Computed values

G0W0@ωB97X-D3(BJ)//ωB97X-D3(BJ) predicts that gaseous Sc(SiMe3)Cl2 (name: dichloro(trimethylsilyl)scandium) (remark: not checked against measurements) has a binding energy of occupied level 1, counted from the highest, with levels of like energy grouped of 8.3 eV, a binding energy of occupied level 2, counted from the highest, with levels of like energy grouped of 10.8 eV, a binding energy of occupied level 3, counted from the highest, with levels of like energy grouped of 11.8 eV, a binding energy of occupied level 4, counted from the highest, with levels of like energy grouped of 12.0 eV, a binding energy of occupied level 5, counted from the highest, with levels of like energy grouped of 12.3 eV and a binding energy of occupied level 6, counted from the highest, with levels of like energy grouped of 13.0 eV.
r2SCAN on r2SCAN+rVV10 geometries gives a C atom (bonded to 3 H and Si; one of 3 alike) of intact adsorbed SiMe3(OH) on (2×2)-O_hcp/Ru(0001) at θ_O = 0.25 (coverage = 0.99/nm2) (remark: the hole is probably overscreened in this small cell) a q_Bader(C) with the core hole (hole charge included) of -1.44 e and a Bader electrons gained by the adsorbate upon core-hole creation (overestimates the charge transfer) of 0.22.
DFT-r2SCAN predicts that a freestanding 0.23 nm thick membrane with (0001) surface orientation, made of Ti (titanium) in P6_3/mmc (number of atomic layers N = 1) (remark: not checked against measurements; magnetic here, unlike the bulk, perhaps spuriously) has an excess energy with respect to bulk at 0 K of 2.029 eV/atom and an excess energy per unit nominal surface area at 0 K of 2.18 J/m².
rev-vdW-DF2 predicts that the surface reaction SiH2Cl2* → SiH2Cl* + Cl* on the (100) face of δ-Ni2Si (lattice axes ordered b < a < c) with Ni termination and 22.9 preadsorbed Ni per nm² (1.05 nm² surface supercell) (remark: this method missed its lab check on clean surfaces' barriers; the path may rise further; only an estimate, as no saddle converged; further bonds break past the saddle) has a reverse activation barrier from the separately adsorbed products of 2.22 eV and an E_TS relative to the gas-phase reactant of -0.93 eV.
r2SCAN+rVV10 predicts that a 5-atom Bi cluster on hydroxylated monoclinic HfO2(-111), with 2.3 terminal OH and 2.3 bridging OH per nm² (most stable cluster geometry obtained, surface reaction not included) (remark: this method missed its lab check) has an energy gain per atom on clustering of isolated adatoms (positive if clustering is favorable) of 1.41 eV, an adatom detachment energy (one atom, final state an isolated adatom) of 0.94 eV, a mean adsorption energy per atom relative to free atoms (positive = exothermic) of 2.09 eV and an energy cost of dividing into two surface-bound clusters with 3 and 2 atoms of 1.42 eV.
DFT-HSE06 gives an As vacancy with added H near the interface of Al2O3 on cation-terminated In0.5Ga0.5As(001) (4.9 Å into the In0.5Ga0.5As from interface 1, the upper cation-terminated (001) face of In0.5Ga0.5As against Al2O3) (remark: one site in one model; this method missed its lab check) an isotropic 115In hyperfine parameter at the most spin-polarized atom in charge state +1 of 2288.0 MHz.
HSE06 on r2SCAN geometries predicts that an O atom (bonded to 1 In and 2 Ga; 3.76 Å from the defect) at interstitial H (charge +1; as a hydroxyl; nearest metals Ga at 2.4 Å, Ga at 2.4 Å, Ga at 2.8 Å, Zn at 2.9 Å and Ga at 3.0 Å) in amorphous In-Ga-Zn oxide (In:Ga:Zn = 1:4:1) (remark: such values missed their lab check; a learned potential made the glass) has an oxygen-17 quadrupolar coupling C_Q of 6.42 MHz.
r2SCAN+rVV10 gives a gain peak (mostly the antisymmetric deformation of CH3 bonded to C) in the infrared difference spectrum (after less before, reacting groups only, field normal to the surface, 20 cm-1 line width) of the step O-SiMe3* + ZnEt2 → O-ZnEt* + SiMe3Et (earlier: SiMe3(NMe2) binds at O-H and loses NMe2 as HNMe2) on OH-terminated α-cristobalite SiO2(101) with 4.9 single Si-OH groups per nm² (1.6 nm² supercell) (remark: not checked against measurements; the product may have lower forms) a height-matched single-line IR intensity gained per simulation cell of 1.9 km/mol.